Calculated properties

We ran hybrid DFT (HSE06) on the Ge_Si-Mg_Si complex in 4H-CSi (hk configuration on Si sites, total magnetic moment 3 μ_B for q = +1 and 2 μ_B for q = 0) (remark: the pair isn't bound at some charges) and found that its configuration-coordinate difference ΔQ between the q = +1 and q = 0 equilibrium geometries is 0.76 amu^½ Å and its largest single-atom relaxation between charge states +1 and 0 is 0.06 Å.